Simulation summary

Formula & Symmetry & System & Functional & Remark & Result \\
\hline
Mg₂Ag₂In(100) & P4/mbm & d_slab = 7.5 Å & HISS & doubtful: it includes the strain energy of another functional's geometry & surface formation energy 0.86 J m-2 \\
MgNi₂SbO₆ & R3 & point defect Cu_Ni (site 2 of 2), 1/8 substitution & r2SCAN & doubtful & ΔE_sub 1.00 eV \\